{"formula": "gaseous Ir(OAc)2", "case": "name: bis(acetato)iridium", "xc": "G0W0@ωB97X-D3(BJ)//ωB97X-D3(BJ)", "remark": "not checked against measurements", "binding energy of occupied level 19 (counted from the highest, with levels of like energy grouped) [eV]": 17.3, "binding energy of occupied level 20 (counted from the highest, with levels of like energy grouped) [eV]": 18.9, "binding energy of occupied level 21 (counted from the highest, with levels of like energy grouped) [eV]": 24.6, "binding energy of occupied level 22 (counted from the highest, with levels of like energy grouped) [eV]": 30.6, "binding energy of occupied level 23 (counted from the highest, with levels of like energy grouped) [eV]": 33.9}
{"formula": "gaseous MoBr2(CO)", "case": "name: dibromo(carbonyl)molybdenum", "xc": "G0W0@ωB97X-D3(BJ)//ωB97X-D3(BJ)", "remark": "not checked against measurements", "binding energy of occupied level 19 (counted from the highest, with levels of like energy grouped) [eV]": 36.5}
{"formula": "gaseous NiF(acac)", "case": "name: (acetylacetonato)fluoronickel", "xc": "G0W0@ωB97X-D3(BJ)//ωB97X-D3(BJ)", "remark": "not checked against measurements", "binding energy of occupied level 19 (counted from the highest, with levels of like energy grouped) [eV]": 13.9, "binding energy of occupied level 20 (counted from the highest, with levels of like energy grouped) [eV]": 13.9, "binding energy of occupied level 21 (counted from the highest, with levels of like energy grouped) [eV]": 14.2, "binding energy of occupied level 22 (counted from the highest, with levels of like energy grouped) [eV]": 14.4, "binding energy of occupied level 23 (counted from the highest, with levels of like energy grouped) [eV]": 14.6, "binding energy of occupied level 24 (counted from the highest, with levels of like energy grouped) [eV]": 14.7}
{"formula": "gaseous TaCl4(NMe2)", "case": "name: tetrachloro(dimethylamido)tantalum", "xc": "G0W0@ωB97X-D3(BJ)//ωB97X-D3(BJ)", "remark": "not checked against measurements", "binding energy of occupied level 19 (counted from the highest, with levels of like energy grouped) [eV]": 28.7}
{"formula": "gaseous Zr(CH2Ph)Cl3", "case": "name: (benzyl)trichlorozirconium", "xc": "G0W0@ωB97X-D3(BJ)//ωB97X-D3(BJ)", "remark": "not checked against measurements", "binding energy of occupied level 19 (counted from the highest, with levels of like energy grouped) [eV]": 19.6, "binding energy of occupied level 20 (counted from the highest, with levels of like energy grouped) [eV]": 20.4, "binding energy of occupied level 21 (counted from the highest, with levels of like energy grouped) [eV]": 21.9, "binding energy of occupied level 22 (counted from the highest, with levels of like energy grouped) [eV]": 23.6, "binding energy of occupied level 23 (counted from the highest, with levels of like energy grouped) [eV]": 24.1, "binding energy of occupied level 24 (counted from the highest, with levels of like energy grouped) [eV]": 24.3}
{"formula": "gaseous FeCpCl(CO)2", "case": "name: dicarbonylchloro(cyclopentadienyl)iron", "xc": "G0W0@ωB97X-D3(BJ)//ωB97X-D3(BJ)", "remark": "not checked against measurements", "binding energy of occupied level 19 (counted from the highest, with levels of like energy grouped) [eV]": 22.7, "binding energy of occupied level 20 (counted from the highest, with levels of like energy grouped) [eV]": 23.5, "binding energy of occupied level 21 (counted from the highest, with levels of like energy grouped) [eV]": 28.0, "binding energy of occupied level 22 (counted from the highest, with levels of like energy grouped) [eV]": 35.2}
{"formula": "gaseous In(iPr-fmd)2", "case": "name: bis(N,N'-diisopropylformamidinato)indium", "xc": "G0W0@ωB97X-D3(BJ)//ωB97X-D3(BJ)", "remark": "not checked against measurements", "binding energy of occupied level 19 (counted from the highest, with levels of like energy grouped) [eV]": 16.3, "binding energy of occupied level 20 (counted from the highest, with levels of like energy grouped) [eV]": 18.3, "binding energy of occupied level 21 (counted from the highest, with levels of like energy grouped) [eV]": 18.5, "binding energy of occupied level 22 (counted from the highest, with levels of like energy grouped) [eV]": 18.5, "binding energy of occupied level 23 (counted from the highest, with levels of like energy grouped) [eV]": 19.9, "binding energy of occupied level 24 (counted from the highest, with levels of like energy grouped) [eV]": 22.1}
{"formula": "gaseous MoCpMe2", "case": "name: (cyclopentadienyl)dimethylmolybdenum", "xc": "G0W0@ωB97X-D3(BJ)//ωB97X-D3(BJ)", "remark": "not checked against measurements; a ground state's spin is unsure", "binding energy of occupied level 19 (counted from the highest, with levels of like energy grouped) [eV]": 20.6, "binding energy of occupied level 20 (counted from the highest, with levels of like energy grouped) [eV]": 23.1, "binding energy of occupied level 21 (counted from the highest, with levels of like energy grouped) [eV]": 27.5}
{"formula": "gaseous MoCl4Br", "case": "name: bromotetrachloromolybdenum", "xc": "G0W0@ωB97X-D3(BJ)//ωB97X-D3(BJ)", "remark": "not checked against measurements", "binding energy of occupied level 19 (counted from the highest, with levels of like energy grouped) [eV]": 25.4, "binding energy of occupied level 20 (counted from the highest, with levels of like energy grouped) [eV]": 26.1}
{"formula": "gaseous Ni(allyl)(hfac)", "case": "name: (allyl)(hexafluoroacetylacetonato)nickel", "xc": "G0W0@ωB97X-D3(BJ)//ωB97X-D3(BJ)", "remark": "not checked against measurements", "binding energy of occupied level 19 (counted from the highest, with levels of like energy grouped) [eV]": 15.9, "binding energy of occupied level 20 (counted from the highest, with levels of like energy grouped) [eV]": 16.5, "binding energy of occupied level 21 (counted from the highest, with levels of like energy grouped) [eV]": 16.9, "binding energy of occupied level 22 (counted from the highest, with levels of like energy grouped) [eV]": 16.9, "binding energy of occupied level 23 (counted from the highest, with levels of like energy grouped) [eV]": 17.1, "binding energy of occupied level 24 (counted from the highest, with levels of like energy grouped) [eV]": 17.1}
{"formula": "gaseous Mo(NtBu)2(OH)", "case": "name: bis(tert-butylimido)(hydroxo)molybdenum", "xc": "G0W0@ωB97X-D3(BJ)//ωB97X-D3(BJ)", "remark": "not checked against measurements", "binding energy of occupied level 19 (counted from the highest, with levels of like energy grouped) [eV]": 17.6, "binding energy of occupied level 20 (counted from the highest, with levels of like energy grouped) [eV]": 22.3, "binding energy of occupied level 21 (counted from the highest, with levels of like energy grouped) [eV]": 22.7, "binding energy of occupied level 22 (counted from the highest, with levels of like energy grouped) [eV]": 26.5, "binding energy of occupied level 23 (counted from the highest, with levels of like energy grouped) [eV]": 29.7}
{"formula": "gaseous CoCl2(NH3)", "case": "name: amminedichlorocobalt", "xc": "G0W0@ωB97X-D3(BJ)//ωB97X-D3(BJ)", "remark": "not checked against measurements", "binding energy of occupied level 19 (counted from the highest, with levels of like energy grouped) [eV]": 18.9, "binding energy of occupied level 20 (counted from the highest, with levels of like energy grouped) [eV]": 23.8, "binding energy of occupied level 21 (counted from the highest, with levels of like energy grouped) [eV]": 30.1}
{"formula": "gaseous FeCpCl(CO)", "case": "name: carbonylchloro(cyclopentadienyl)iron", "xc": "G0W0@ωB97X-D3(BJ)//ωB97X-D3(BJ)", "remark": "not checked against measurements; a ground state's spin is unsure", "binding energy of occupied level 19 (counted from the highest, with levels of like energy grouped) [eV]": 14.6, "binding energy of occupied level 20 (counted from the highest, with levels of like energy grouped) [eV]": 16.2, "binding energy of occupied level 21 (counted from the highest, with levels of like energy grouped) [eV]": 16.5, "binding energy of occupied level 22 (counted from the highest, with levels of like energy grouped) [eV]": 18.2, "binding energy of occupied level 23 (counted from the highest, with levels of like energy grouped) [eV]": 18.7, "binding energy of occupied level 24 (counted from the highest, with levels of like energy grouped) [eV]": 19.6}
{"formula": "gaseous MoCl4(PMe3)2", "case": "name: tetrachlorobis(trimethylphosphine)molybdenum", "xc": "G0W0@ωB97X-D3(BJ)//ωB97X-D3(BJ)", "remark": "not checked against measurements", "binding energy of occupied level 19 (counted from the highest, with levels of like energy grouped) [eV]": 15.2, "binding energy of occupied level 20 (counted from the highest, with levels of like energy grouped) [eV]": 15.7, "binding energy of occupied level 21 (counted from the highest, with levels of like energy grouped) [eV]": 18.2, "binding energy of occupied level 22 (counted from the highest, with levels of like energy grouped) [eV]": 22.8, "binding energy of occupied level 23 (counted from the highest, with levels of like energy grouped) [eV]": 23.3, "binding energy of occupied level 24 (counted from the highest, with levels of like energy grouped) [eV]": 23.9}
{"formula": "gaseous NiCl2(NHMe2)", "case": "name: dichloro(dimethylamine)nickel", "xc": "G0W0@ωB97X-D3(BJ)//ωB97X-D3(BJ)", "remark": "not checked against measurements", "binding energy of occupied level 19 (counted from the highest, with levels of like energy grouped) [eV]": 14.2, "binding energy of occupied level 20 (counted from the highest, with levels of like energy grouped) [eV]": 14.3, "binding energy of occupied level 21 (counted from the highest, with levels of like energy grouped) [eV]": 14.5, "binding energy of occupied level 22 (counted from the highest, with levels of like energy grouped) [eV]": 14.5, "binding energy of occupied level 23 (counted from the highest, with levels of like energy grouped) [eV]": 14.5, "binding energy of occupied level 24 (counted from the highest, with levels of like energy grouped) [eV]": 14.6}
{"formula": "gaseous PtCl2(tmeda)", "case": "name: dichloro(tetramethylethylenediamine)platinum", "xc": "G0W0@ωB97X-D3(BJ)//ωB97X-D3(BJ)", "remark": "not checked against measurements", "binding energy of occupied level 19 (counted from the highest, with levels of like energy grouped) [eV]": 17.9, "binding energy of occupied level 20 (counted from the highest, with levels of like energy grouped) [eV]": 20.3, "binding energy of occupied level 21 (counted from the highest, with levels of like energy grouped) [eV]": 21.4, "binding energy of occupied level 22 (counted from the highest, with levels of like energy grouped) [eV]": 22.5, "binding energy of occupied level 23 (counted from the highest, with levels of like energy grouped) [eV]": 22.5, "binding energy of occupied level 24 (counted from the highest, with levels of like energy grouped) [eV]": 22.8}
{"formula": "gaseous WCl3(OH)", "case": "name: trichloro(hydroxo)tungsten", "xc": "G0W0@ωB97X-D3(BJ)//ωB97X-D3(BJ)", "remark": "not checked against measurements", "binding energy of occupied level 19 (counted from the highest, with levels of like energy grouped) [eV]": 31.6}
{"formula": "gaseous Cr(CO)4(NMe3)", "case": "name: tetracarbonyl(trimethylamine)chromium", "xc": "G0W0@ωB97X-D3(BJ)//ωB97X-D3(BJ)", "remark": "not checked against measurements", "binding energy of occupied level 19 (counted from the highest, with levels of like energy grouped) [eV]": 18.7, "binding energy of occupied level 20 (counted from the highest, with levels of like energy grouped) [eV]": 21.0, "binding energy of occupied level 21 (counted from the highest, with levels of like energy grouped) [eV]": 24.1, "binding energy of occupied level 22 (counted from the highest, with levels of like energy grouped) [eV]": 29.9, "binding energy of occupied level 23 (counted from the highest, with levels of like energy grouped) [eV]": 33.6}
{"formula": "gaseous MoO2Cl2(NHMe2)", "case": "name: dichloro(dimethylamine)dioxomolybdenum", "xc": "G0W0@ωB97X-D3(BJ)//ωB97X-D3(BJ)", "remark": "not checked against measurements", "binding energy of occupied level 19 (counted from the highest, with levels of like energy grouped) [eV]": 24.1, "binding energy of occupied level 20 (counted from the highest, with levels of like energy grouped) [eV]": 24.4, "binding energy of occupied level 21 (counted from the highest, with levels of like energy grouped) [eV]": 28.3, "binding energy of occupied level 22 (counted from the highest, with levels of like energy grouped) [eV]": 30.0}
{"formula": "gaseous CoCp(CO)(thf)", "case": "name: carbonyl(cyclopentadienyl)(tetrahydrofuran)cobalt", "xc": "G0W0@ωB97X-D3(BJ)//ωB97X-D3(BJ)", "remark": "not checked against measurements; a ground state's spin is unsure", "binding energy of occupied level 19 (counted from the highest, with levels of like energy grouped) [eV]": 13.4, "binding energy of occupied level 20 (counted from the highest, with levels of like energy grouped) [eV]": 13.5, "binding energy of occupied level 21 (counted from the highest, with levels of like energy grouped) [eV]": 14.7, "binding energy of occupied level 22 (counted from the highest, with levels of like energy grouped) [eV]": 14.8, "binding energy of occupied level 23 (counted from the highest, with levels of like energy grouped) [eV]": 14.8, "binding energy of occupied level 24 (counted from the highest, with levels of like energy grouped) [eV]": 15.0}
{"formula": "gaseous AlMe(acac)", "case": "name: (acetylacetonato)(methyl)aluminium", "xc": "G0W0@ωB97X-D3(BJ)//ωB97X-D3(BJ)", "remark": "not checked against measurements", "binding energy of occupied level 19 (counted from the highest, with levels of like energy grouped) [eV]": 20.0, "binding energy of occupied level 20 (counted from the highest, with levels of like energy grouped) [eV]": 21.2, "binding energy of occupied level 21 (counted from the highest, with levels of like energy grouped) [eV]": 23.2, "binding energy of occupied level 22 (counted from the highest, with levels of like energy grouped) [eV]": 24.5, "binding energy of occupied level 23 (counted from the highest, with levels of like energy grouped) [eV]": 25.3, "binding energy of occupied level 24 (counted from the highest, with levels of like energy grouped) [eV]": 32.3}
{"formula": "gaseous IrCp(N2)", "case": "name: (cyclopentadienyl)(dinitrogen)iridium", "xc": "G0W0@ωB97X-D3(BJ)//ωB97X-D3(BJ)", "remark": "not checked against measurements", "binding energy of occupied level 19 (counted from the highest, with levels of like energy grouped) [eV]": 27.4, "binding energy of occupied level 20 (counted from the highest, with levels of like energy grouped) [eV]": 33.9}
{"formula": "gaseous Mo(dmae)2", "case": "name: bis(2-dimethylaminoethoxo)molybdenum", "xc": "G0W0@ωB97X-D3(BJ)//ωB97X-D3(BJ)", "remark": "not checked against measurements; a ground state's spin is unsure", "binding energy of occupied level 19 (counted from the highest, with levels of like energy grouped) [eV]": 13.5, "binding energy of occupied level 20 (counted from the highest, with levels of like energy grouped) [eV]": 14.3, "binding energy of occupied level 21 (counted from the highest, with levels of like energy grouped) [eV]": 14.4, "binding energy of occupied level 22 (counted from the highest, with levels of like energy grouped) [eV]": 14.9, "binding energy of occupied level 23 (counted from the highest, with levels of like energy grouped) [eV]": 15.9, "binding energy of occupied level 24 (counted from the highest, with levels of like energy grouped) [eV]": 16.6}